OFR2 predicts that neutral antisite tantalum on the niobium sublattice (Ta_Nb) in trigonal NbTa₄CN₄ (P3m1, trigonal) (cell size N_atoms = 40) has a density of states N(E) averaged over approximately E_F ± 0.4 eV of 0.319 states/eV per atom.
GGA-PBEsol gives tetragonal Ni₂Pd₄Fe₈CuMn (I4/mmm, tetragonal) (remark: doubtful) a density of states N(E) averaged over approximately E_F ± 0.4 eV of 0.939 states/eV per atom and a max. atomic spin moment m_s of 2.734 μB.
GGA-PBEsol gives a neutral As vacancy in Mg4As3 (I-43d) (56-atom cell) a density of states N(E) averaged over approximately E_F ± 0.4 eV of 0.402 states/eV per atom.
r²SCAN predicts that tetragonal Pd₃Pt₁₂Ru (P4/mmm, tetragonal) has a density of states N(E) averaged over approximately E_F ± 0.4 eV of 1.427 states/eV per atom.
GGA-PBEsol predicts that cobalt replacing nickel (Co_Ni) in tetragonal NiRu₂W (P4/mmm, tetragonal) (1 out of 8) has a density of states N(E) averaged over approximately E_F ± 0.4 eV of 0.693 states/eV per atom.
GGA-PBEsol predicts that niobium replacing scandium (Nb_Sc) in C15 Ir₂Sc (Fd3̄m, cubic) (1 out of 8) (remark: doubtful: the average over energy may be far from the value at the Fermi level itself, and can even change the other way) has a density of states N(E) averaged over approximately E_F ± 0.4 eV of 0.838 states/eV per atom.
HSE predicts that a neutral palladium monovacancy (V_Pd) in tetragonal PdPt₂ (I4/mmm, tetragonal) (cell size N_atoms = 27) has a density of states N(E) averaged over approximately E_F ± 0.4 eV of 1.040 states/eV per atom.
HSE gives Y2IrNi3As4 (P-4m2) a density of states N(E) averaged over approximately E_F ± 0.4 eV of 0.318 states/eV per atom.